At the HSE06 level, an Al dopant on a Si site (Al_Si) in 4H-SiC (P6_3mc) (4H polytype, charge 0, spin 1/2, on the hexagonal site of Si, about C1 symmetry, nucleus: C with 4 Si at 1.88 to 1.90 Å, 3.01 Å from the atom with the most spin) (remark: the cell is far too small for this state; sensitive to the k-mesh; rough, as it's sensitive to the k-mesh) shows a ¹³C Fermi contact term a of 4.39 MHz and a dipolar part of the ¹³C hyperfine interaction, (A∥ − A_iso)/2 of 6.39 MHz.